Computed values

I41/amd TiO2 (anatase) as a freestanding (112) slab 6 cation layers thick, with 1 × (O added as a peroxide) on each face per 29 Å² cell | HSE06 on r²SCAN+rVV10 geometries (remark: this method missed its lab check; the k-mesh can miss a band edge) | average bulk-referenced IP of the two surfaces: 9.05 eV
Si(100)-(2×1), with one H on each dimer atom, reaction Mo(MeCp)(CO)2(NO) → Mo(CO)2(NO)* + MeCp* (opening one of the surface's Si-Si bonds; Mo(MeCp)(CO)2(NO) = dicarbonyl(methylcyclopentadienyl)(nitrosyl)molybdenum), 1.18 nm² cell, gas at 10 Pa | transition-state theory on rev-vdW-DF2//r²SCAN+rVV10 (remark: this method missed its lab check on sticking probabilities; a lower path may exist; with estimated vibrations) | log10 of the first-order rate constant for reaction of the adsorbed species, in s⁻¹, at 250 °C: -13.7
clean TiN(100), reaction Ru(tmm)(CO)3 → Ru(tmm)(CO)2* + CO* (Ru(tmm)(CO)3 = tricarbonyl(trimethylenemethane)ruthenium) at a full inhibitor layer of N,N-dimethylaniline (bound by PhNMe2 → C8H10N* + ½ H2; 2.2 per nm²), 1.78 nm² cell, gas at 10 Pa | transition-state theory on r²SCAN+rVV10 (remark: not checked against measurements; with estimated vibrations) | base-10 logarithm of the reverse rate coefficient in s⁻¹ at 250 °C: 5.1
the gas-phase reaction MoCl3(OiPr)2 → MoCl3(OiPr) + OiPr | a collision-limit estimate on r²SCAN-D4//PBE0-D3(BJ) (remark: not checked against measurements) | log10 of the upper limit to the high-pressure-limit rate constant (s⁻¹) at 200 °C: -9.5 | log10 of the upper limit to the high-pressure-limit rate constant (s⁻¹) at 300 °C: -4.3 | log10 of the upper limit to the high-pressure-limit rate constant (s⁻¹) at 400 °C: -0.6
substitutional Ta at the Si site 4.4 Å below the Co/Si-terminated CoSi(100) surface | r²SCAN+rVV10 on rescaled rev-vdW-DF2 geometries (remark: the same calculation in rev-vdW-DF2 missed its lab check on pure metals; the slab may have a lower magnetic state; the clean slab may be magnetic) | E_sub (Ta replacing Si, solid Ta and Si as references): 1.48 eV
clean ruthenium (0001) surface, HfI4 adsorbed on a full inhibitor layer of butanal (bound by butanal → C4H7O* + ½ H2; 3.8 per nm²), less one molecule per cell,, 1.57 nm² cell | transition-state theory on rev-vdW-DF2//r²SCAN+rVV10 (remark: not checked against measurements; with estimated vibrations) | Arrhenius desorption activation energy of the intact molecule at 250 °C: 2.10 eV | log10 of the rate constant for non-dissociative desorption in s⁻¹ at 150 °C: -6.5 | log10 of the rate constant for non-dissociative desorption in s⁻¹ at 250 °C: -1.7 | log10 of the rate constant for non-dissociative desorption in s⁻¹ at 350 °C: 1.5
In-Ga-Zn oxide (amorphous, 10:1:1 metal atomic ratio), O atom (neighbours In at 2.06 Å (which has 5 O), In at 2.09 Å (6 O), In at 2.10 Å (5 O)), defect-free, quenched sample 1, 1 eV broadening, energy scale calibrated to ZnO's measured peak | LAK with a full core hole on r²SCAN geometries (remark: such values missed their lab check; a learned potential made the glass) | photon energy at which the O K-edge absorption cross section first reaches 0.25 Mb: 531.26 eV | intensity-weighted mean energy of the O K-edge absorption (528–548 eV): 538.10 eV | location of the 1st of 4 maxima in the O K-edge absorption cross-section: 532.9 eV | energy position of oxygen K-edge XANES peak 2 of 4: 535.6 eV | oxygen K-edge NEXAFS peak position (3rd peak out of 4): 539.2 eV | location of the 4th of 4 maxima in the O K-edge absorption cross-section: 543.6 eV
fcc copper, zirconium-vacancy complex, in the lowest form on its migration path | DFT (PBEsol) (remark: this method missed its lab check) | lowest principal value of the force dipole tensor (positive when it dilates the crystal): 1.5 eV | intermediate eigenvalue of the elastic dipole tensor (positive for lattice expansion): 7.7 eV | highest principal component of the elastic dipole tensor, P_max (positive for expansion of the host): 8.6 eV
gas-phase reaction P(NCO)3 → P(NCO)2 + NCO | a collision-limit estimate on ωB97M(2)//PBE0-D3(BJ) (remark: not checked against measurements) | log10 of the upper limit to the high-pressure-limit rate constant (s⁻¹) at 200 °C: -21.0 | log10 of the upper limit to the high-pressure-limit rate constant (s⁻¹) at 300 °C: -14.0 | log10 of the upper limit to the high-pressure-limit rate constant (s⁻¹) at 400 °C: -9.1
the product complex of the gas-phase ligand exchange WF6 + Al(N(CH3)2)3 → W(N(CH3)2)F5 + Al(N(CH3)2)2F, singlet | ωB97X-D3(BJ) | entropy difference ΔS vs. free reactants (298 K, 1 bar): -166.7 J/(mol K) | fluorine–aluminum interatomic distance for the additional bond joining the reactants: 1.80 Å | F-Al MBO (additional reactant–reactant bond): 0.60 | overall charge on the first reactant's atoms by Hirshfeld (stockholder) partitioning: -0.21 e
α-cristobalite SiO2 (101) with silanol number α_OH = 4.9 nm⁻² (single silanols), N atom (in C7H19HfN2O; bonded to 2 C and Hf; one of 2 alike) of the adsorbed product of the step O-Hf(NEtMe)3* + MeOH → O-Hf(NEtMe)2(OMe)* + HNEtMe (earlier: Hf(NEtMe)4 binds at O-H and loses NEtMe as HNEtMe), coverage 0.61 per nm² | PBEsol ΔSCF on r²SCAN+rVV10 geometries (remark: not checked against measurements; the product may have lower forms) | nitrogen 1s core-level shift (CLS) from the N site with 2 C and one Hf as nearest neighbours in an isolated Hf(NEtMe)4 molecule: -0.15 eV
dissociative electron ionisation of an isolated MoCl4I molecule giving neutral MoCl3I, Cl⁺ and 2 outgoing electrons | ωB97M-V//ωB97X-D3(BJ) (remark: not checked against measurements) | thermodynamic threshold (T = 0 K): 14.72 eV
gaseous InCl2(SMe)⁻, doublet, anion of: dichloro(methanethiolato)indium | ωB97X-D3(BJ) | zero-point vibrational energy: 1.110 eV | harmonic frequency of the softest vibrational mode: 38 cm^-1 | ω_max (harmonic): 3151 cm^-1
otherwise pristine GaAs(001)-(2×4)β2, reaction H* + H* → H2(g) (recombinative desorption) at a threefold atom at the trench's edge and the dimer atom that it bears (Ga-H and As-H), 2.55 nm² cell | transition-state theory on r²SCAN+rVV10 (remark: this method missed its lab check on barriers; a higher saddle may lie on the way) | common logarithm of the reaction rate constant over the barrier (s⁻¹) at T = 400 °C: 2.1 | common logarithm of the reaction rate constant over the barrier (s⁻¹) at T = 550 °C: 4.2 | common logarithm of the reaction rate constant over the barrier (s⁻¹) at T = 700 °C: 5.6
Ca-substituted polar orthorhombic HfO2 with Ca on 6.25% of cation sites and 3.12% of the O sites vacant to compensate it, stress-free, one quasi-random Hf30Ca2O62 cell, uniform polarization reversal with the polar and spacer layers swapping roles | DFT (LDA) (remark: not checked against measurements; the band's highest image may be no saddle) | ferroelectric switching energy barrier: 63.5 meV per formula unit
rutile-structured TiO2 with Ti-site co-substitution of 1 Al and 1 Ta per 8-f.u. supercell, lowest arrangement found, (001) film at 0% biaxial strain, space group Cm, the ideal rutile cell's axes a ≤ b | DFT (LDA) (remark: not checked against measurements; the cell is polar, so this may be a frozen ferroelectric's response; undoped rutile TiO2 comes out much too soft; includes local shifts around the defects) | ionic polarization calculated from formal charges: 6.7 μC/cm2
gaseous tris(isopropylcyclopentadienyl)lanthanum (La(iPrCp)3), C atom (bonded to 3 H and C; the higher in binding energy of 2 such; one of 2 alike), isolated molecule | HSE06 ΔSCF on r²SCAN+rVV10 geometries (remark: its lab check passed, but lacked some of these elements) | E_B(C 1s) (E_vac = 0, calibrated to one experimental line): 290.36 eV | XPS chemical shift of C 1s vs. C bonded to 4 H in CH4(g): -0.48 eV
clean molybdenum (110) surface, reaction [C4H4N]* + MoCl5 → Cl* + [C4H4N]MoCl4* at a full inhibitor layer of pyrrole (bound by pyrrole → C4H4N* + ½ H2; 4.6 per nm²), 1.54 nm² cell, gas at 10 Pa | transition-state theory on rev-vdW-DF2//r²SCAN+rVV10 (remark: not checked against measurements; an unconfirmed saddle; each molecule is taken to wait as the bound ion; the adsorbed precursor is ionized, so this holds only at about one per cell; the product can fall back, so it assumes a further step that takes 1 s; with estimated vibrations) | log10 of the net rate per site in s⁻¹ at 250 °C, for this reaction in the absence of competing ones: -6.2 | log10 of the net rate per site in s⁻¹ at 400 °C, for this reaction in the absence of competing ones: -5.4 | log10 of the net rate per site in s⁻¹ at 550 °C, for this reaction in the absence of competing ones: -6.7
gas-phase dissociative ionization e⁻ + Ta(SiMe3)Cl4 → Ta(SiMe3)Cl3 + Cl⁺ + 2 e⁻ | r²SCAN-D4//ωB97X-D3(BJ) (remark: not checked against measurements) | thermodynamic threshold (T = 0 K): 17.05 eV
S-covered NiAl(110) at a coverage of 13.0 S atoms/nm², starting from the clean surface, 0.92 nm² cell | r²SCAN+rVV10 (remark: a rebuilt layer, which a real surface needn't reach; from a provisional projection) | initial mean ICOHP of intact Al–Ni backbonds, surface Al later bonded to 2 added S: -1.45 eV | mean ICOHP of the intact Al–Ni back bonds after modification, for surface Al bonded to 2 added S: -1.14 eV
amorphous Si3N4 with surface densities of 4.3 NH2 and 4.3 NH per nm², HfI4 adsorbed on a full inhibitor layer of acetylacetone (enol) (bound by Hacac + NH2* → C5H7O2* + NH3; 3.4 per nm²), less one molecule per cell,, 1.16 nm² cell | transition-state theory on HSE06-D3(BJ)//r²SCAN+rVV10 (remark: not checked against measurements; one patch of a glass that a learned potential made; the slab has a lower form; with estimated vibrations) | Arrhenius desorption activation energy of the intact molecule at 250 °C: 1.74 eV | log10 of the rate constant for non-dissociative desorption in s⁻¹ at 150 °C: -2.5 | log10 of the rate constant for non-dissociative desorption in s⁻¹ at 250 °C: 1.5 | log10 of the rate constant for non-dissociative desorption in s⁻¹ at 350 °C: 4.2
K–La pair (neutral atoms, isolated), lowest electronic state found, spin-unrestricted | scalar-relativistic r²SCAN | expectation value of S² at a separation of 0.25 Å: 0.00 | expectation value of S² at a separation of 0.3 Å: 2.01 | expectation value of S² at a separation of 0.35 Å: 3.01 | expectation value of S² at a separation of 0.4 Å: 1.00 | expectation value of S² at a separation of 0.45 Å: 2.00 | expectation value of S² at a separation of 0.5 Å: 2.00
the gas-phase oxygen transfer PtCl2(CO) + N2O → PtOCl2(CO) + N2 | ωB97M-V//ωB97X-D3(BJ) (remark: this method missed its lab check on transition metals' reaction enthalpies; strong spin-orbit coupling is left out) | 298 K reaction enthalpy: -32.5 kJ mol⁻¹ | Gibbs free energy of reaction at 100 °C and 1 bar: -36.4 kJ mol⁻¹ | Gibbs free energy of reaction at 200 °C and 1 bar: -37.8 kJ mol⁻¹ | Gibbs free energy of reaction at 300 °C and 1 bar: -39.3 kJ mol⁻¹ | Gibbs free energy of reaction at 400 °C and 1 bar: -41.0 kJ mol⁻¹
Ga–Ru pair (neutral atoms, isolated), lowest electronic state found, head-on collision, by centre-of-mass energy | scalar-relativistic LDA (remark: not checked against measurements) | internuclear separation at closest approach for E = 1000 eV: 0.614 Å | internuclear separation at closest approach for E = 3000 eV: 0.4427 Å
bare Pnma-NiSi(010) (shortest cell edge along b), C atom (in C2H6Al; bonded to 3 H and Al) of reacted AlMe3 (split into C2H6Al (on Ni and Si) and CH3 (on Si)), coverage 0.89 per nm² | PBEsol ΔSCF on r²SCAN+rVV10 geometries (remark: not checked against measurements; the thin slab distorts; the surface is metastable, as it has a lower form; other products may be lower) | C 1s binding energy shift relative to C bonded to 3 H and Al in gas-phase trimethylaluminum, with the work function of the adsorbate-free surface added: -1.45 eV
ZB indium phosphide, indium–phosphorus divacancy, in its lowest form at each charge | hybrid DFT (HSE06) | (0/2-) thermodynamic transition level above the valence band edge: 0.94 eV | linear pressure coefficient of ε(0/-2) − E_VBM: -89 meV/GPa | pressure coefficient of E_C − ε(0/-2): 177 meV/GPa
4H-SiC(000-1) that is otherwise covered with H, reaction C2H4(g) → C2H4* (addition to dangling bonds; one C atom bonds to each site) at two neighbouring top atoms (bare C and bare C), 0.98 nm² cell | ωB97M-V//r²SCAN+rVV10 (remark: not checked against measurements; a structure isn't fully relaxed; its electronic state is in doubt) | precursor-state adsorption energy before reaction (negative = bound): -0.25 eV
normal Ga-O bond near the interface of a-HfO2 on a-InGa3Zn2O8, 2.2 Å into the amorphous InGa3Zn2O8 from interface 1, total charge 0, reaction: Ga-O + HF → Ga-F + H-O | r²SCAN+rVV10 (remark: one path at one site in one model; the bonds that change differ from those named; an end point may not be fully relaxed; the path dips below its start; the path dips below its end; the products have a lower arrangement; not checked against measurements) | reaction energy (negative = exothermic): 0.21 eV
zinc-blende Si0.5Ge0.5, interstitial silver (Ag_i) diffusion, an ordered alloy, path: the lowest for long-range travel, charge +1 | DFT (r2SCAN) (remark: not checked against measurements) | E_m: 0.39 eV | migration volume ΔV_m = ∂E_m/∂P: 3.4 Å3 | ∂E_m/∂ε_biax in the (001) plane, tensile strain positive: -23 meV/% | smallest signed change in migration barrier per unit tensile strain over all orientations, uniaxial stress along [110]: -28 meV/% | largest (most positive) strain coefficient of the migration energy among orientations, under uniaxial tension along [110]: 6 meV/%
In-Ga-Zn oxide (amorphous, 5:1:3 metal atomic ratio), In atom (with a share of the trapped electrons; neighbours O at 2.07, 2.17, 2.21 and 2.23 Å; nearest metal Zn at 3.04 Å; 1.83 Å from the defect) at an O vacancy holding one H (charge -1; as H on metal; the missing O was bonded to 1 Ga and 2 Zn; nearest metals In at 1.6 Å, In at 1.8 Å, Zn at 1.9 Å, Zn at 3.5 Å and In at 3.6 Å) | DFT (r2SCAN) (remark: such values missed their lab check, which had only other elements; a learned potential made the glass; it may ionize in a larger cell; metals trap two of the electrons, and in HSE06 such forms are almost never as stable as charge +1) | ¹¹⁵In C_Q: -299 MHz | η_Q: 0.38
clean tungsten (110) surface, reaction BuSH → SBu* + H* (by S-H scission; BuSH = butanethiol), 1.13 nm² cell | optB88-vdW//r²SCAN+rVV10 (remark: not checked against measurements) | adsorbed-product state energy with respect to the isolated reactants: -3.32 eV
a-Al2O3 (7.2 OH/nm²), reaction O-H* + MoCl5 → O-MoCl4* + HCl at a full inhibitor layer of (dimethylamino)trimethylsilane (bound by SiMe3(NMe2) + H* → SiC3H9* + C2H7N; 2.7 per nm²), 1.11 nm² cell | optB88-vdW//r²SCAN+rVV10 (remark: not checked against measurements; one patch of a glass that a learned potential made; the slab has a lower form) | apparent activation energy relative to the separated reactants: 0.37 eV | E_a from the adsorbed state: 1.26 eV | shift of the transition-state energy by the inhibitor, inhibited less uninhibited surface, each at its best site: 1.60 eV | adsorbed-product state energy with respect to the isolated reactants: 0.05 eV | E(separated products) − E(separated reactants): -0.35 eV